Calculated properties

| formula | space group | case | theory | volume [Å³ per atom] |
|---|---|---|---|---|
| MgLa2 | Cmcm | -1% biaxial strain in the (001) plane | SevenNet-l3i5 (machine-learned potential) | 33 |